DFT results

With r²SCAN, we obtain for NaY(SO4)2 (P21/m) (at 300 K) a κ_L at 100 nm grain size of 1.8 W/mK and a heat-capacity-weighted anharmonic linewidth (% of frequency) of 2.9.
Calculations on Zn4P6N12Se (#217) (for T = 600 K) with r²SCAN yield a κ_L at 100 nm grain size of 5.0 W/mK and a heat-capacity-weighted anharmonic linewidth (% of frequency) of 1.5.
With r²SCAN, we obtain for potassium hydrogen selenite (#2) (for T = 300 K) a κ_L at 100 nm grain size of 1.0 W/mK and a heat-capacity-weighted anharmonic linewidth (% of frequency) of 4.3.
With r2SCAN+U, we obtain for MnFeP4O12 (C2/c) (at 300 K) a κ_L at 100 nm grain size of 1.3 W/mK and a heat-capacity-weighted anharmonic linewidth (% of frequency) of 2.9.